Computed values

When the reaction Pb* + 2 F* + 2 CH4(g) → Pb vacancy + Pb(CH3)2(g) + 2 HF(g) at a top Pb atom (originally bonded to 7 F) on (111) face of β-PbF<sub>2</sub> (cell area 1.35 nm²) is calculated with RPBE//r2SCAN+rVV10 (remark: r2SCAN+rVV10 missed its lab check on which materials etch; may include a rearrangement of the surface; the vacancy's form may be peculiar to r2SCAN+rVV10), the overall reaction energy per atom removed is 6.02 eV. When C on O's site next to Nb on Hf's site in monoclinic HfO2 [P21/c] (charge 0, spin 1/2, on the O site with 4 Hf at a mean 2.20 Å, about C1 symmetry, nucleus: O with 1 Nb at 2.03 Å and 2 Hf at 2.08 to 2.13 Å, 2.73 Å from the atom with the most spin) is calculated with DD-PBE0 on HSE06 geometries (remark: this charge is never the stable one), the isotropic ¹⁷O hyperfine coupling a is -6.37 MHz, the axial ¹⁷O hyperfine coupling b (A∥ = a + 2b) is -2.95 MHz, the quadrupole coupling eQVzz/h of ¹⁷O is -1.72 MHz and the net spin on the atom (in its Voronoi cell) is 0.017 electrons. We ran rev-vdW-DF2 on an ordered monolayer of the phosphonic acid C12H27O3P (R-PO(OH)2 → RPO3H* + ½ H2, R = dodecyl) on bare CoSi2(111), ending in a Si-Co-Si trilayer (packing density 4.1 molecules/nm², 2 per supercell) (remark: this kind of calculation missed its lab check; a proton has passed between the heads, so the equation gives their average form; includes a rearrangement of the surface) and found that its monolayer thickness (from the uncoated surface's top atom to the molecules', not counting H) is 13.8 Å. When an O atom (neighbours In at 2.17 Å (which has 6 O), In at 2.18 Å (6 O), In at 2.29 Å (6 O), In at 2.37 Å (6 O)) in In<sub>2</sub>O<sub>3</sub> with an amorphous structure (defect-free, melt-quenched sample 5) is calculated with LAK ΔSCF on r2SCAN geometries (remark: not checked against measurements; a learned potential made the glass), the core-level O 1s binding-energy shift (relative to its element's mean in the defect-free film) is -0.60 eV. When the splitting of surface-bound TiBr<sub>2</sub> into surface-bound TiBr and one bromine adatom on the silicon/titanium-terminated (131) face of C54 TiSi<sub>2</sub> (a-axis shortest, c-axis longest) is calculated with r2SCAN+rVV10//rev-vdW-DF2 (remark: this method puts whole depositions too far uphill), the reaction energy (each species adsorbed separately) is 0.83 eV. We ran transition-state theory on RPBE with PBEsol's prefactor on a single Au adatom at an A step (with a square microfacet) of Hf(0001) (remark: the same calculation in r2SCAN+rVV10 missed its lab check on barriers; the slab's magnetism may be an artefact) and found that its rate per path of hopping along the step's foot (25 °C) is 560000 s⁻¹, its rate per path of hopping along the step's foot (100 °C) is 1.1e+07 s⁻¹, its rate per path of hopping along the step's foot (250 °C) is 3.5e+08 s⁻¹ and its rate per path of hopping along the step's foot (400 °C) is 2.4e+09 s⁻¹. We ran ωB97M(2) with measured sublimation enthalpies and rev-vdW-DF2's formation energy of the solid on the reaction Ni(CH2CHCH2)2(g) + AlI3(g) + 5/2 H2(g) → NiAl(s) + 2 CH3CHCH2(g) + 3 HI(g) (remark: the same calculation in ωB97M-V missed its lab check) and found that its reaction enthalpy at 298 K is 1.07 eV. We ran r2SCAN on interstitial O near the a-HfO<sub>2</sub>/a-In<sub>3</sub>GaZn<sub>2</sub>O<sub>8</sub> interface (1.0 Å from interface 1 inside amorphous HfO<sub>2</sub>, coordinated by 2 Hf + 1 O + 1 Zn in the +2 charge state and by 1 Hf + 1 In + 1 Zn in the -2 state) (remark: one site in one model; the glass itself may hold the carrier; the same calculation in HSE06 missed its lab check) and found that its transition level above valence band of amorphous In3GaZn2O8 (+1/0) is 0.20 eV. We ran HSE06-D3(BJ)//r2SCAN+rVV10 on the ligand transfer F* + BF2Cl → Cl* + BF3, which hands Cl to a top La atom (originally bonded to 9 F) on LaF<sub>3</sub>(0001) (cell area 1.33 nm²) (remark: not checked against measurements) and found that its energy of the most strongly bound state found (relative to the separated reactants) is -2.15 eV and its reaction energy (from the most strongly bound state found to the separated products) is 1.25 eV. When a Ru<sub>i</sub> center in orthorhombic diantimony trisulfide (optimal growth conditions for doping, Ru at -1.16 eV on a chemical-potential scale where the pure element is 0) is calculated with r2SCAN+rVV10 with HSE06 band edges (remark: a lower state may be missing; an unsure finite-size correction; not checked against measurements), the formation energy with Fermi level at valence band top (charge +6) is -1.02 eV. When the reaction O(surface) + F2(g) → 2 F(surface) + 1/2 O2(g) on surface obtained from bare rutile SnO<sub>2</sub>(110) by removing 3.1 O per nm² and incorporating 2 F for every O lost (cell area 1.29 nm²) is calculated with rev-vdW-DF2//r2SCAN+rVV10 (remark: not checked against measurements; sensitive to the slab's thickness), the mean reaction energy (from zero up to this coverage) is -4.64 eV. When the Zr<sub>La</sub>-Ge<sub>La</sub> associate in A-type lanthanum sesquioxide (charge +2, atom: O with 1 Ge at 1.81 Å, 1 Zr at 2.20 Å and 2 La at 2.55 Å, 1.8 Å from the defect) is calculated with r2SCAN ΔSCF (remark: such values missed their lab check), the core-level O 1s binding-energy shift (relative to the same site in the perfect crystal) is 1.49 eV, the core-level O 1s binding-energy shift (relative to the mean over O's sites in the perfect crystal) is 1.62 eV, the initial-state part of the O 1s shift (relative to the same site in the perfect crystal) is 1.11 eV and the final-state (screening) part of the O 1s shift (relative to the same site in the perfect crystal) is 0.38 eV. When a vanadium dopant on a Si site next to a F dopant on a C site in 4H-carborundum [P6<sub>3</sub>mc, hexagonal] (ground-state structure at each charge state q) is calculated with HSE06 (remark: not checked against measurements), the transition level above the valence band top at a hydrostatic volume change of -1.5% (0/-1) is 2.604 eV, the transition level above the valence band top at a hydrostatic volume change of +1.5% (0/-1) is 2.577 eV, the transition level above the valence band top at -2% biaxial strain in the (001) plane (0/-1) is 2.453 eV, the transition level above the valence band top at +2% biaxial strain in the (001) plane (0/-1) is 2.593 eV, the transition level above the valence band top at -1% strain under uniaxial stress along [100] in the most favourable orientation (0/-1) is 2.586 eV and the transition level above the valence band top at +1% strain under uniaxial stress along [100] in the most favourable orientation (0/-1) is 2.576 eV. We ran PBEsol on r2SCAN+rVV10 geometries on a shorted MIM capacitor with a monoclinic (P21/c) Hf<sub>0.5</sub>Zr<sub>0.5</sub>O<sub>2</sub>(001) dielectric and Ir(110) electrodes (8 cation planes thick, ordered alloy, clamped to the polar phase's lattice, twofold axis a along the polar phase's long axis, fcc Ir strained to fit the film, abrupt single-domain model) (remark: the same calculation in HSE06 missed its lab check) and found that its electron barrier (mean of both interfaces) is 1.77 eV and its hole barrier (mean of both interfaces) is 2.05 eV. We ran PBE0-D3(BJ)//ωB97X-D3(BJ) on the gas-phase dissociative electron attachment e⁻ + Cu(nacnac)(PF3) → Cu(PF3)⁻ + nacnac (nacnac: N,N'-dimethyl-2,4-pentanediiminato) (remark: not checked against measurements) and found that its thermochemical threshold energy at 0 K is 3.03 eV. When Ti on Al's site next to Y on Al's site in wurtzite AlN [P63mc] (charge 0, spin 1/2, about Cs symmetry, nucleus: Al with 4 N at 1.84 to 1.91 Å, 3.22 Å from the atom with the most spin, mean of 2 alike) is calculated with PBEsol on HSE06 geometries, the quadrupole coupling eQVzz/h of ²⁷Al is 3.43 MHz and the net spin on the atom (in its Voronoi cell) is 0.007 electrons. We ran DD-PBE0 on HSE06 geometries on La on Zr's site next to La on Zr's site in ZrSiO4 [I41/amd] (charge +2, spin 2, about C2 symmetry, nucleus: La with 8 O at 2.30 to 2.73 Å, part of the defect, 4.85 Å from the atom with the most spin, mean of 2 alike) (remark: the defect's images may have set the spin's place) and found that its net spin on the atom (in its Voronoi cell) is 0.009 electrons. We ran r2SCAN+rVV10 on a single Cr adatom at a close-packed step of Ir(100) (remark: this method missed its lab check on metal adatoms) and found that its adsorption energy at the step's foot, from the free atom (negative if bound) is -4.721 eV. We ran PBEsol ΔSCF on r2SCAN geometries on the V<sub>O</sub>-Na<sub>Mg</sub> associate in magnesium monoxide [Fm-3m, cubic] (charge +1, atom: Mg with 5 O at 1.96 to 2.07 Å, 2.3 Å from the defect) (remark: such values missed their lab check, which had only other elements; the frozen core may make Mg's shifts 10 to 20% too large) and found that its core-level Mg 2p binding-energy shift (relative to the perfect crystal) is 0.72 eV. When the reaction [Ir(H<sub>2</sub>O)<sub>6</sub>]³⁺ + C<sub>2</sub>H<sub>3</sub>N<sub>3</sub> ⇌ [Ir(C<sub>2</sub>H<sub>3</sub>N<sub>3</sub>)(H<sub>2</sub>O)<sub>5</sub>]³⁺ + H<sub>2</sub>O in aqueous solution (ligand, in any protonation state: 1,2,4-triazole) is calculated with r2SCAN-D4/SMD//B3LYP-D4 with 12 explicit outer waters (remark: the same calculation in ωB97M-V/SMD missed its lab check; the method's mean absolute error on like measurements is 2.9 log units), the log10 of the binding constant at 25 °C is 12.4. We ran r2SCAN + T-matrix on a La<sub>B</sub> center in zinc-blende boron nitride (charge state q = 0) (remark: not checked against measurements) and found that its lowest resonant phonon-scattering frequency (sharp or broad, from the scattering phase shifts) is 4.6 THz. When Sn diffusion by exchange with a vacancy in AlCTa<sub>2</sub> [P6<sub>3</sub>/mmc, hexagonal] (Al-site substitutional–vacancy pair, vacancy also on the Al site) is calculated with PBEsol on r2SCAN geometries (remark: the same calculation in r2SCAN missed its lab check), the activation energy of diffusion at a fixed vacancy concentration is 0.40 eV. When polar orthorhombic (Pca21) HfO2 with Ca on 6.25% of the cation sites and Ta on 12.5% of the cation sites (stress-free, one quasi-random Hf26Ta4Ca2O64 cell, single domain, axis 1 the long one and 3 along the polarization as counted from fluorite) is calculated with r2SCAN (remark: not checked against measurements; the atoms moved further after the cell was relaxed, which leaves some stress), the piezoelectric constant d33 is -2.2 pm/V, the piezoelectric constant d31 is -5.1 pm/V, the piezoelectric constant d32 is -1.5 pm/V, the piezoelectric constant d15 is -2.9 pm/V, the piezoelectric constant d24 is 8.9 pm/V and the piezoelectric constant d33,f of a clamped film (along c) is -4.09 pm/V. When the reaction Ru(C2H5)Cp(CO)2* → Ru(C2H5)(CO)2* + (Cp)* on Ru(10-15) precovered with 8.9 CO per nm² (1.69 nm² cell) is calculated with harmonic transition-state theory on r2SCAN+rVV10//rev-vdW-DF2 (remark: the same calculation in rev-vdW-DF2 missed its lab check on clean surfaces' barriers; the barrier may be far too high, as the path may not begin at the reactant's lowest pose; any barrier to entering the layer is left out; DFT didn't follow the whole path; may be too fast, as any rise to the separated fragments isn't counted), the log10 of the reaction probability per collision from the gas (300 °C, if the layer doesn't block it) is 0.0. We ran LAK with a full core hole on r2SCAN geometries on an O atom (of a hydroxyl; neighbours Ga at 1.95 Å (which has 4 O), Zn at 1.98 Å (4 O); H at 1.002 Å; 1.0 Å from the defect) at interstitial H (charge +1; as a hydroxyl; nearest metals Ga at 2.3 Å, Zn at 2.3 Å, Zn at 2.7 Å, Ga at 2.8 Å and In at 3.0 Å) in low-density a-InGaZnO<sub>4</sub> (ρ = 5.53 g/cm³) (1 eV smearing, energy calibration from the experimental ZnO peak position) (remark: such values missed their lab check; a learned potential made the glass) and found that its onset of the O K-edge absorption (where the cross-section reaches 0.25 Mb) is 533.25 eV, its centroid of the O K-edge absorption (over 528 to 548 eV) is 539.28 eV, its peak energy of the O K-edge absorption (1st of 2 peaks) is 536.9 eV and its peak energy of the O K-edge absorption (2nd of 2 peaks) is 539.5 eV. We ran B3LYP-D4/C-PCM on the reaction in water in which H<sub>2</sub>O<sub>2</sub>, acting with HF, oxidizes the Si–Ge bond of SiH(GeH<sub>3</sub>)<sub>2</sub>-GeH<sub>3</sub> (a molecular model of SiGe) (microsolvated by 3 additional waters, 1 M etchant with its components preassociated, oxidation via a stepwise route) (remark: this method missed its lab check; ωB97M-V's barriers for Ge and SiGe are far above those from measured etch rates) and found that its Gibbs energy rise at 25 °C (between the two points that set ωB97M-V's barrier) is 128.9 kJ/mol. We ran ωB97M-V//r2SCAN+rVV10 on the reaction Cu(NH3)* + NH3(g) → Cu(NH3)2* at a top Cu atom (originally bonded to 3 Br) on CuBr(110) (cell area 1.78 nm²) (remark: not checked against measurements; a state is an ion pair, not a neutral adsorbed molecule; the whole slab distorted, so it may not be the real surface) and found that its reaction energy of the ligand's uptake is -0.53 eV. We ran HSE06 on r2SCAN+rVV10 geometries on polar orthorhombic Hf<sub>0.5</sub>Zr<sub>0.5</sub>O<sub>2</sub> (space group Pca2_1) with 6.25% of the cations replaced by La and 6.25% by Ta (Hf<sub>14</sub>Zr<sub>14</sub>La<sub>2</sub>Ta<sub>2</sub>O<sub>64</sub> SQS (one configuration), (001) film strained biaxially by 0%, collective polarization reversal with role reversal of polar and spacer layers) (remark: not checked against measurements) and found that its switching barrier is 41.5 meV per formula unit. We ran PBE0-D3(BJ)/SMD//B3LYP-D4 on H<sub>3</sub>O⁺-assisted hydrolysis of MoO<sub>2</sub>(OH)–OMoO<sub>2</sub>OH (a cluster mimicking MoO<sub>3</sub>) at the Mo–O bond in water (hydrolysis route, +1 explicit H2O, 1 M etchant) (remark: this method missed its lab check; includes the metal's uptake of water; the metal may hold too few waters; with so few waters the separated reactants lie too high, so the etchant seems too reactive; forms with a further bridge, which can be much lower, were left out) and found that its Gibbs energy of the reactant complex relative to the separated reactants (25 °C) is 27.1 kJ/mol and its Gibbs energy of the product complex relative to the separated reactants (25 °C) is 47.3 kJ/mol. When S diffusion along the coincidence interface of Cu(111) with N-terminated wurtzite AlN(000-1) (13:9 surface unit cells, twist angle 13.9°, in-plane strain in AlN of -2.2% and -2.2%) is calculated with PBEsol (remark: the same calculation in r2SCAN missed its lab check; an idealized interface; the cell's two interfaces act on each other across the thin layer), the segregation energy from its most stable site in bulk Cu (negative if bound) is -0.68 eV. We ran harmonic transition-state theory on RPBE//rev-vdW-DF2 on the reaction Rh(C2H4)2(acac)* → Rh(C2H4)(acac)* + C2H4* on Rh(111) precovered with 10.2 O per nm² (1.57 nm² cell, acac: acetylacetonate) (remark: includes a transfer of charge that depends on the cell, and is probably overstated; may be too fast, as any rise to the separated fragments isn't counted; the reactant is unbound in this method, so this means little) and found that its log10 of the forward rate constant in s⁻¹ (200 °C) is 9.1, its log10 of the forward rate constant in s⁻¹ (300 °C) is 10.4 and its log10 of the forward rate constant in s⁻¹ (400 °C) is 11.3. When a Ti<sub>Si</sub> center in diamond cubic elemental silicon [Fd-3m, cubic] is calculated with DD-RSH-CAM (remark: this method missed its lab check on levels), the zero phonon line (hole capture at charge -1) is 0.88 eV, the relaxation energy (hole capture at charge -1) is 0.05 eV, the emission peak if radiative (hole capture at charge -1) is 0.83 eV and the emission width at 300 K (hole capture at charge -1) is 0.12 eV.